Compound; Symmetry; System; experiment; Theory; Remark; Result
ZnSiN2; P3m1; -; -; r2SCAN0; -; computed band gap 2.8 eV
ordered Ge0.1Si0.9; R3m; (0001) plane strained biaxially by +3%, remaining dimensions unchanged; -; LDA; -; "reciprocal of the direction-averaged inverse hole effective mass 0.204 mₑ; direction-averaged in-plane stress σip (positive for tension) 6.233 GPa"
ordered W0.25Mo0.75; P2/m; (001) plane strained biaxially by +1.5%; -; EAM (force field); -; "energy difference ΔE with respect to the unstrained lattice 10.47 meV per atom; direction-averaged in-plane stress σip (positive for tension) 7.004 GPa"
CdPbTe2; R3m; -; -; GGA-PBEsol; without LO-TO splitting; ω_max(Γ) 142 cm^-1
cubic ScN; -; uniaxial strain ∥ [001]: +2%; unstrained ScN (Fm-3m): band gap = 0.9 eV; HSE; doubtful: the step to a band edge, which was taken from another method's bands, may not hold here; computed band gap 0.9 eV
TiMoAl6; Cmmm; -; -; PBEsol+SOC; -; mean density of states in a window of roughly ±0.2 eV centred on EF 0.256 states/eV per atom
InGaZnO4; Imma; relaxed from Imma structure 1; -; MACE-MPA-0 (machine-learned potential); -; formation energy -1.8 eV per atom
HfMoN; P3m1; -; -; GGA-PBEsol; -; formation energy -0.9 eV per atom
ordered PbHf0.5Ti0.5O3; P4/mmm; -; -; WC; doubtful; reciprocal of the direction-averaged inverse hole effective mass 0.448 mₑ
Ba3ZrTi2O9; Cmmm; -; -; GGA-PBE; -; computed min. direct gap 2.158 eV
CaMgZn4As4; P2/m; -1.2% biaxial strain in the (001) plane; -; PET-OMAD-S (machine-learned potential); -; wavenumber of the lowest-lying optical phonon at the Brillouin zone centre (negative if imaginary) 61.52 cm^-1
Ga3AlN2AsP; Cm; (010) plane strained biaxially by +1.5%; -; LDA; -; "length of lattice vector a 7.155 Å; lattice parameter b 6.935 Å; lattice parameter c 5.035 Å; ρ 4.919 g cm⁻³; mean nearest-neighbor separation 2.078 Å; minimum distance from N to its nearest neighbors 1.943 Å"
Ta4GeC3; P-43m; uniaxially strained by +1.5% along [001], zero transverse strain; -; LDA; without LO-TO splitting; ω_max(Γ) 685 cm^-1
PbSnSbF; Amm2; -; -; PET-MAD-S 1.6 (machine-learned potential); doubtful: it includes the strain energy of another functional's geometry; formation energy -0.6 eV per atom
In4P2AsSb; Cm; -; -; GGA-PBEsol; doubtful; "Voigt–Reuss–Hill shear modulus 26.87 GPa; Young's modulus (Voigt–Reuss–Hill average) 69.56 GPa; Voigt-Reuss-Hill Poisson ratio ν_VRH 0.294; Vickers hardness (empirical model) 4.057 GPa; polycrystalline longitudinal elastic wave velocity vl 4.177 km s⁻¹; vt (polycrystal) 2.255 km s⁻¹"
SnSiO4; P63mc; -; -; r2SCAN+rVV10; without LO-TO splitting; ω_max(Γ) 1170 cm^-1